First-principles data

Ga2Al2As3Sb in R3m, (11-20) surface, 6.2 Å film by LDA → computed lowest direct band-gap energy E_dir 0.352 eV
InGaAlN3 in P3m1, (11-20) surface, 4.9 Å film by vdW-DF2 → computed lowest direct band-gap energy E_dir 0.813 eV